Computed values

According to our DFT code (PBE), Ir on 2-plane AlP on Si(110) has an n-type barrier height φBn of 0.881 eV, a work of separation per unit area of 1.88 J/m^2 and an index of interface behaviour S of 0.065.

According to PBE, LaRh3Si (space group Pm-3m) has a cell volume per atom of 18.6 Å³/atom.

At the VASP (PBEsol) level, SnS grown at 400 °C with anion share 0.85, incorporating 10% SnSe and 10^20.05 sodium atoms per cm³ shows a log10 of the free hole concentration p in cm⁻³ of 20.05, an acceptor binding energy of 0.00140 eV, a compensating charge density (log10 of the value in cm⁻³) of 13.74, a solid solubility as log10(atoms/cm³) of 20.28 and a solute supersaturation Δμ of -0.0878 eV.

According to our DFT code (PBEsol), Si: silicon with 1 C added and 3 Si removed, in charge state −2, structure c1478a has an energy relative to the initial configuration of -2.31 eV.